Computed values

Crystal, Space group, Method, Remark, Energy of mixing from Pt3Ge2 and Pt3Si2 in the Cmcm structure [meV/atom]
monoclinic ordered Pt3Si0.5Ge1.5, C2/m, r2SCAN-L, doubtful: it includes the strain energy of another functional's geometry, 9.666
orthorhombic Pt3SiGe, Cmcm, LAK, doubtful: it includes the strain energy of another functional's geometry, -12.82